Simulation summary

Q: What does DFT-LDA give for a neutral vacant manganese site (VMn) in Ge1 I6 Mn2 (space group P-31m, #162) (27-atom supercell) (remark: not the ground state)?
A: The theoretical widest gap near the Fermi level is 1.117 eV and the theoretical gap between filled and empty levels is 0.000 eV.